r2SCAN+U gives ZnV3O8 (space group P21/m) an electron effective mass of 3.90 electron masses.

r2SCAN+rVV10 predicts that triclinic C₇H₁₂Li₂O₁₁S (space group P1̄, no. 2) has an electron effective mass of 17.00 electron masses.

r2SCAN+rVV10 gives monoclinic C₁₄H₂₀N₂O₃ (space group C2, no. 5) an electron effective mass of 7.50 electron masses.

r2SCAN+rVV10 gives triclinic C₁₁H₈N₂OPbS (space group P1̄, no. 2) an electron effective mass of 8.50 electron masses.

r2SCAN predicts that PdGeS (space group Pca21) has an electron effective mass of 0.18 electron masses.

r2SCAN+rVV10 gives monoclinic Sn₃(BF₄)F₅ (space group P2₁/c, no. 14) an electron effective mass of 2.10 electron masses.

r2SCAN+rVV10 gives La2ZnSe4 (space group Fd-3m) an electron effective mass of 0.24 electron masses.

r2SCAN predicts that monoclinic La₂ONBr (space group C2/m, no. 12) has an electron effective mass of 1.50 electron masses.

r2SCAN+rVV10 gives orthorhombic Cs₂HfS₃ (space group Cmcm, no. 63) an electron effective mass of 0.73 electron masses.

r2SCAN+rVV10 predicts that triclinic C₁₇H₁₆N₄S (space group P1̄, no. 2) has an electron effective mass of 3.50 electron masses.

r2SCAN+rVV10 gives coronene (C₂₄H₁₂) an electron effective mass of 4.40 electron masses.

r2SCAN+rVV10 predicts that monoclinic TlBiGeS₃ (space group P2₁/m, no. 11) has an electron effective mass of 0.34 electron masses.

r2SCAN+U gives orthorhombic Sr₂Cu₂FeAlO₇ (space group Ima2, no. 46) an electron effective mass of 4.10 electron masses.

r2SCAN gives orthorhombic Sr₂YGaS₅ (space group Cmc2₁, no. 36) an electron effective mass of 0.37 electron masses.

r2SCAN predicts that Ba5Tm8Zn4O21 (space group I4/m) has an electron effective mass of 2.30 electron masses.

r2SCAN+rVV10 predicts that Rb2CaEuSb2 (space group P-4m2) has an electron effective mass of 0.78 electron masses.